With Boltzmann equation in r²SCAN, with Ca's mass set to 173, we obtain for Al6Ca2SrBa6O18 [#166] (temperature: 600, mass of: Ca, mass: 173.0) a share of the lattice thermal conductivity that is tunnelling between modes at 600 K by the Boltzmann equation in r2SCAN, with one element's mass changed of 54.00 %, a share of the heat-carrying phonons' scattering that is by four-phonon collisions at 600 K by the Boltzmann equation in r2SCAN, with one element's mass changed of 22.0 %, a free path beyond which half of the heat is carried at 600 K by the Boltzmann equation in r2SCAN, with one element's mass changed of 6.6 nm, a lattice thermal conductivity along a at 600 K by the Boltzmann equation in r2SCAN, with one element's mass changed of 1.14 W/(m K), a lattice thermal conductivity along b at 600 K by the Boltzmann equation in r2SCAN, with one element's mass changed of 1.14 W/(m K) and a lattice thermal conductivity along c at 600 K by the Boltzmann equation in r2SCAN, with one element's mass changed of 0.95 W/(m K).